First-principles data

With r²SCAN+rVV10, we obtain for LaCoC [P4<sub>2</sub>/mmc, no. 131] a mass per unit volume of 6.67 g/cm3, a cohesive energy of 5.84 eV per atom and a density of states at the Fermi energy of 0.47 per eV per atom. With r²SCAN+rVV10, for the best-conducting or the mean polarisation, we obtain for Li2BaBi2 [I4/mmm] a first plasmon energy E<sub>p</sub> (best-conducting or mean polarisation) of 2.02 eV.